{"formula": "PbCa₃Se₄", "sg": "I4/mmm, No. 139", "xc": "TM", "hole eff. mass (directional harmonic avg.) [m0]": 0.202}
{"formula": "C₈H₁₀N₂", "sg": "P2₁/c, No. 14", "case": "pressurized to 2 GPa", "xc": "r2SCAN+D3(BJ)", "hole eff. mass (directional harmonic avg.) [m0]": 1.424}
{"formula": "YCa₃NP₂", "sg": "Immm, No. 71", "case": "with the lattice vectors of Ca₃LaNP₂", "xc": "TASK", "hole eff. mass (directional harmonic avg.) [m0]": 0.433}
{"formula": "Cu₂BaO₂", "sg": "I4₁/amd, No. 141", "case": "under uniaxial strain of -1% in the [100] direction", "xc": "optB88-vdW", "hole eff. mass (directional harmonic avg.) [m0]": 0.928}
{"formula": "pyrite-type platinum pernitride", "case": "under uniaxial strain of +1% in the [001] direction", "xc": "DFT-PBEsol", "remark": "doubtful", "hole eff. mass (directional harmonic avg.) [m0]": 0.259}
{"formula": "KAsS3", "sg": "Immm", "xc": "DFT-HSE06", "remark": "doubtful", "hole eff. mass (directional harmonic avg.) [m0]": 1.085}
{"formula": "GaAl₃N₃P", "sg": "Cm, No. 8", "xc": "DFT-r2SCAN", "hole eff. mass (directional harmonic avg.) [m0]": 0.366, "E − E(Pm ordering) [meV/atom]": -1.632}
{"formula": "Pb₅Cd₃O₈", "sg": "Cm, No. 8", "xc": "DFT-r2SCAN", "hole eff. mass (directional harmonic avg.) [m0]": 0.826}
{"formula": "Cd2Zn3Se5", "sg": "I-4m2", "xc": "DFT-PBEsol", "hole eff. mass (directional harmonic avg.) [m0]": 0.186}
{"formula": "SrHOCl", "sg": "P6₃mc, No. 186", "xc": "r2SCAN+D3(BJ)", "remark": "doubtful", "hole eff. mass (directional harmonic avg.) [m0]": 4.614}
{"formula": "ZrAg₃KSe₂S₂", "sg": "Cmm2, No. 35", "case": "(001) biaxial strain, ε = +1%", "xc": "DFT-r2SCAN", "hole eff. mass (directional harmonic avg.) [m0]": 1.054, "E(ε) − E(0) [meV/atom]": 0.971, "average in-plane stress (tensile positive) [GPa]": 0.585}
{"formula": "Al₇P₄Sb₃", "sg": "R3, No. 146", "xc": "SG4", "hole eff. mass (directional harmonic avg.) [m0]": 0.296}
{"formula": "C30H12O4", "sg": "P-1", "case": "at 8 GPa", "xc": "non-SCC DFTB+LJ (tight binding)", "remark": "doubtful", "hole eff. mass (directional harmonic avg.) [m0]": 2.261}
{"formula": "Cs2MgCdAg2S4", "sg": "C222", "xc": "mBJ", "remark": "doubtful", "hole eff. mass (directional harmonic avg.) [m0]": 1.336}
{"formula": "Ga3Al2P4As", "sg": "R3m", "case": "+1% biaxial strain in the (0001) plane", "xc": "MS1", "hole eff. mass (directional harmonic avg.) [m0]": 0.257, "E(ε) − E(0) [meV/atom]": 2.526, "average in-plane stress (tensile positive) [GPa]": 1.904}
{"formula": "PdK₂O₂", "sg": "Cmc2₁, No. 36", "xc": "DFT-PBEsol", "hole eff. mass (directional harmonic avg.) [m0]": 2.418, "median optical transition energy [eV]": 5.434}
{"formula": "Li₂HAsS₄", "sg": "P1, No. 1", "xc": "DFT-r2SCAN", "hole eff. mass (directional harmonic avg.) [m0]": 1.532}
{"formula": "Li2MgSiS4", "sg": "I-4", "xc": "DFT-HSE06", "remark": "doubtful", "hole eff. mass (directional harmonic avg.) [m0]": 1.321}
{"formula": "Mg₄STe₃", "sg": "R3m, No. 160", "xc": "DFT-PBEsol", "hole eff. mass (directional harmonic avg.) [m0]": 0.456, "Hill shear modulus [GPa]": 12.49, "Hill-averaged Young's modulus [GPa]": 33.89, "elastic tensor component C11 [GPa]": 59.19, "elastic tensor component C12 [GPa]": 29.89}
{"formula": "Ti3Pt2NiSi3", "sg": "P3m1", "case": "+2% uniaxial strain along [11-20], other dimensions held", "xc": "DFT-r2SCAN", "hole eff. mass (directional harmonic avg.) [m0]": 0.890, "E(ε) − E(0) [meV/atom]": 5.329, "uniaxial stress σ (positive in tension) [GPa]": 5.582}
{"formula": "Lu2HfN2S2", "sg": "I4/mmm", "xc": "rMS-RPBEl", "hole eff. mass (directional harmonic avg.) [m0]": 0.338}
{"formula": "C10H4F3NO2S", "sg": "P21/c", "case": "at 8 GPa", "xc": "TASK", "remark": "doubtful", "hole eff. mass (directional harmonic avg.) [m0]": 4.318}
{"formula": "TaCs₃Se₃Te", "sg": "Cmc2₁, No. 36", "xc": "DFT (LDA)", "hole eff. mass (directional harmonic avg.) [m0]": 1.786}
{"formula": "WCl6", "sg": "R-3", "case": "at 6 GPa", "xc": "r2SCAN+rVV10", "hole eff. mass (directional harmonic avg.) [m0]": 0.605}
{"formula": "Ca₃BaLiB₃N₆", "sg": "R3̄m, No. 166", "xc": "mTASK", "hole eff. mass (directional harmonic avg.) [m0]": 0.936}
{"formula": "Al₆AsP₅", "sg": "Cm, No. 8", "case": "under uniaxial strain of -2% in the [001] direction", "xc": "DFT-PBEsol", "hole eff. mass (directional harmonic avg.) [m0]": 0.345, "E(ε) − E(0) [meV/atom]": 3.157, "uniaxial stress σ (positive in tension) [GPa]": -2.371}
{"formula": "CdBaAsF", "sg": "P4/nmm, No. 129", "case": "under uniaxial strain of +1.5% in the [001] direction", "xc": "PBEsol+D3(BJ)", "hole eff. mass (directional harmonic avg.) [m0]": 0.347, "E(ε) − E(0) [meV/atom]": 0.577, "uniaxial stress σ (positive in tension) [GPa]": 0.668}
{"formula": "Ag₂BaSiS₃Se", "sg": "P2₁, No. 4", "xc": "mBEEF", "hole eff. mass (directional harmonic avg.) [m0]": 0.552}
{"formula": "Sc₂Se₃ (scandium(III) selenide)", "sg": "Fddd, No. 70", "case": "under uniaxial strain of +3% in the [001] direction", "xc": "BEEF-vdW", "hole eff. mass (directional harmonic avg.) [m0]": 0.359, "E(ε) − E(0) [meV/atom]": 5.272, "uniaxial stress σ (positive in tension) [GPa]": 2.286}
{"formula": "Cd₅Mg₂STe₆", "sg": "Cm, No. 8", "xc": "DFT-PBEsol", "hole eff. mass (directional harmonic avg.) [m0]": 0.413}
{"formula": "NbAu₃S₃Se", "sg": "R3m, No. 160", "xc": "DFT (LDA)", "hole eff. mass (directional harmonic avg.) [m0]": 0.442}
{"formula": "NbSe₂Cl₂", "case": "2D sheet, uniaxial strain of +2% in the sheet plane, transverse to the shortest primitive vector, no Poisson relaxation", "xc": "HLE17", "hole eff. mass (directional harmonic avg.) [m0]": 8.128}